{"compound": "amorphous ternary oxide containing gallium and zinc in a mole ratio of 1 to 5", "system": "O atom (neighbours Zn at 1.93 Å (which has 4 O), Zn at 1.96 Å (3 O), Zn at 2.03 Å (4 O), Zn at 2.05 Å (4 O); 3.23 Å from the defect) at an O vacancy holding one H (charge 0; as H on metal; the missing O was bonded to 4 Zn; nearest metals Zn at 1.9 Å, Zn at 1.9 Å, Zn at 2.2 Å, Zn at 2.7 Å and Zn at 2.9 Å)", "method": "HSE06 on r2SCAN geometries", "remark": "not checked against measurements; a learned potential made the glass; it may ionize in a larger cell; this form is never the stable one in HSE06", "¹⁷O isotropic hfcc [MHz]": -46.2, "¹⁷O HFC tensor principal value of least magnitude [MHz]": -38.5, "intermediate-magnitude ¹⁷O A-tensor principal component [MHz]": -38.7, "principal ¹⁷O HFCC (largest in magnitude) [MHz]": -61.3}
{"compound": "amorphous InGaZnO4 of low density (4.75 g/cm³)", "system": "O atom (neighbours Ga at 1.85 Å (which has 4 O), Zn at 1.91 Å (3 O), Ga at 1.92 Å (3 O); 3.11 Å from the defect) at an O vacancy with two H 3.0 Å away (charge +1; as H2; the missing O was bonded to 1 Ga and 2 Zn; the metals nearest to the vacant site are Ga at 1.8 Å, Zn at 2.6 Å, Zn at 2.8 Å, In at 3.1 Å and Ga at 3.7 Å)", "method": "DFT-r2SCAN", "remark": "not checked against measurements; a learned potential made the glass; the structure isn't a minimum in HSE06; this form is never the stable one in HSE06", "¹⁷O isotropic hfcc [MHz]": -101, "¹⁷O HFC tensor principal value of least magnitude [MHz]": -87.0, "intermediate-magnitude ¹⁷O A-tensor principal component [MHz]": -88.0, "principal ¹⁷O HFCC (largest in magnitude) [MHz]": -128}